Simulation summary

the reaction Al(CH3)2Cl* → Al(CH3)Cl* + CH3* on Al/Sc-terminated Al3Sc(111) precovered with 8.6 CH3 per nm², 1.16 nm² cell by r²SCAN+rVV10//rev-vdW-DF2 (remark: the same calculation in rev-vdW-DF2 missed its lab check on clean surfaces' barriers) -> activation barrier from the adsorbed reactant 2.20 eV, energy of the transition state relative to the gas-phase reactant 1.51 eV
reaction Ru(MeCp)2* → Ru(MeCp)* + (MeCp)* on Ru(0001) precovered with 10.1 H per nm², 1.59 nm² cell by RPBE//rev-vdW-DF2 (remark: the search may have missed a lower arrangement of the layer; DFT didn't follow the whole path; the reactant is unbound in this method, so this means little) -> activation barrier from the adsorbed reactant 1.78 eV
the reaction SiIN(CH3)2* → N(CH3)2* + SiI* on Mo/Si-terminated tetragonal MoSi2(110) by optB88-vdW//rev-vdW-DF2 (remark: the same calculation in rev-vdW-DF2 missed its lab check; an adsorbate has partly split) -> activation barrier from the adsorbed reactant 1.00 eV
reaction Cu(dmap)2* → Cu(dmap)* + dmap* on Al-terminated θ-CuAl2(001) precovered with 16.4 H per nm², 1.83 nm² cell, dmap: 1-dimethylamino-2-propoxide by rev-vdW-DF2 (remark: this method missed its lab check on clean surfaces' barriers; the surface itself rearranges; a bond is so stretched that an adsorbate may be little more than its pieces; the layer rearranges into a higher form than its reference, and a lower one may exist; an adsorbed state may be short-lived; it may split as it lands; may include a further rebuilding of the surface) -> activation barrier from the adsorbed reactant 0.09 eV
loss of one H atom from adsorbed HCOOH to the Mo(110) surface, leaving HCOO* and H*, at a N(CH₃)₂ precoverage of 4.5 per nm², 1.12 nm² cell by rev-vdW-DF2 (remark: this method missed its lab check on clean surfaces' barriers; the layer rearranges into a higher form than its reference, and a lower one may exist; the barrier may be too high, as the path starts above the reactants' lowest state) -> activation barrier from the adsorbed reactant 0.42 eV
the reaction acac* → CH3C(O)CHC(CH2)O* + H* on Al/Ru-terminated RuAl(110), acac: acetylacetonate by rev-vdW-DF2 (remark: this method missed its lab check) -> activation barrier from the adsorbed reactant 0.48 eV
the reaction CH3CH2CH2CH* → CH3CH2CH2C* + H* on Rh(100) by optB88-vdW//rev-vdW-DF2 (remark: the same calculation in rev-vdW-DF2 missed its lab check) -> activation barrier from the adsorbed reactant 0.07 eV
the reaction CNH* → NH* + C* on Al-terminated Ni2Al3(10-11) by r²SCAN+rVV10//rev-vdW-DF2 (remark: the same calculation in rev-vdW-DF2 missed its lab check) -> activation barrier from the adsorbed reactant 1.13 eV
loss of one H atom from adsorbed CH₃OH to the Ir(211) surface, leaving CH₂OH* and H*, at a CO precoverage of 9.1 per nm², 1.09 nm² cell by optB88-vdW//rev-vdW-DF2 (remark: the same calculation in rev-vdW-DF2 missed its lab check on clean surfaces' barriers) -> activation barrier from the adsorbed reactant 1.06 eV, energy of the transition state relative to the gas-phase reactant 0.38 eV, energy of the transition state less that on the clean surface, both relative to the gas 0.75 eV
SiH₄(ads) → SiH₃(ads) + H(ads) on NbSi₂(101̄2) (Si termination, I precoverage 5.2 nm⁻²), 1.53 nm² cell by optB88-vdW//rev-vdW-DF2 (remark: the same calculation in rev-vdW-DF2 missed its lab check on clean surfaces' barriers; the layer rearranges into a higher form than its reference, and a lower one may exist; the surface itself rearranges) -> activation barrier from the adsorbed reactant 0.27 eV
nitrogen transfer from HCN* to the Sc/Si-terminated ScSi(010) surface (c < a < b axis convention) to give CH* and N* by rev-vdW-DF2 (remark: this method missed its lab check) -> activation barrier from the adsorbed reactant 0.88 eV, energy of the transition state relative to the gas-phase reactant -0.90 eV
cyclo[CCHCHCHCH]* → CHCHCHCCH* on Al-terminated NiAl(100) by r²SCAN+rVV10//rev-vdW-DF2 (remark: the same calculation in rev-vdW-DF2 missed its lab check) -> activation barrier from the adsorbed reactant 1.61 eV
reaction AlH(CH3)2* → AlH(CH3)* + CH3* on Al-terminated γ-TiAl(110) precovered with 10.2 CH3 per nm², 1.37 nm² cell by r²SCAN+rVV10//rev-vdW-DF2 (remark: the same calculation in rev-vdW-DF2 missed its lab check on clean surfaces' barriers; the surface itself rearranges; an adsorbed state may be short-lived; it may split as it lands; the layer has a lower arrangement that the search missed; the energy of spin polarization is rev-vdW-DF2's; the layer rearranges into a higher form than its reference, and a lower one may exist; may include a further rebuilding of the surface; the slab's lower magnetic state isn't used) -> activation barrier from the adsorbed reactant 3.08 eV
surface reaction SiH₃N(CH₃)₂_ad → SiH₂N(CH₃)₂_ad + H_ad on Si-terminated WSi₂(112) (tetragonal phase) in the presence of 14.5 coadsorbed F per nm², 1.24 nm² cell by rev-vdW-DF2 (remark: this method missed its lab check on clean surfaces' barriers; the surface itself rearranges; the layer rearranges into a higher form than its reference, and a lower one may exist; the layer has a lower arrangement that the search missed; may include a further rebuilding of the surface) -> activation barrier from the adsorbed reactant 1.00 eV
MoP(PF₃)₂* dissociation to MoP(PF₃)* + PF₃* on β-Mo₂N(001) (Mo/N termination) by optB88-vdW//rev-vdW-DF2 (remark: the same calculation in rev-vdW-DF2 missed its lab check; the barrier may be too low, as DFT didn't follow the whole path) -> activation barrier from the adsorbed reactant 1.10 eV
reaction vtms* → Si(CH3)2(CHCH2)* + CH3* on Al/Cu-terminated η2-CuAl(001) (axes b < c < a), vtms: vinyltrimethylsilane, SiC5H12 by optB88-vdW//rev-vdW-DF2 (remark: the same calculation in rev-vdW-DF2 missed its lab check) -> activation barrier from the adsorbed reactant 1.62 eV, energy of the transition state relative to the gas-phase reactant -0.21 eV